First-principles data

[r2SCAN meta-GGA] GaInLi2Se2Te2 (space group Aem2): energy of formation = -0.87 eV/atom
[vdW-DF3-opt1] ordered Ge0.375Sn0.625 (space group Fmm2) (remark: doubtful: it includes the strain energy of another functional's geometry): energy of formation = 0.04 eV/atom
[r2SCAN meta-GGA] MnCo2Pt9 intermetallic (space group P4/mmm): energy of formation = -0.27 eV/atom
[DFT-LDA] Al4Ga2As3Sb3 (space group P3m1): energy of formation = -0.23 eV/atom
[MS-PBEl] Cu2MnAlO4 (copper manganese aluminum oxide) (space group P-3m1) (remark: doubtful: it includes the strain energy of another functional's geometry): energy of formation = -1.60 eV/atom
[DFT-LDA] Mo3NbS7Se (space group P3m1) (remark: doubtful: it includes the strain energy of another functional's geometry): energy of formation = -1.06 eV/atom
[r2SCAN meta-GGA] Co3Pt2Si5 (space group P4/mmm): energy of formation = -0.19 eV/atom
[GGA-PBEsol] Sc6TeSSe (space group Cm): energy of formation = -1.06 eV/atom
[HSE06 hybrid DFT] Sn3Ge5S8 (space group Cm) (remark: doubtful: it includes the strain energy of another functional's geometry): energy of formation = -0.18 eV/atom
[PET-OMat-S (machine-learned potential)] Ba3GeBr2 (space group Immm): energy of formation = -1.45 eV/atom
[MACE-MPA-0 (machine-learned potential)] Ca2CdAsBi (space group Cmc21): energy of formation = -0.80 eV/atom
[DFT-LDA] BaHgSb2 (barium mercury antimonide) (space group P4/nmm) (remark: doubtful: it includes the strain energy of another functional's geometry): energy of formation = -0.57 eV/atom